First-principles data

- tungsten arsenide WAs (space group Pnma, orthorhombic), (001) biaxial strain, ε = +1%: GGA-PBEsol average volume per atom 16.2 Å³/atom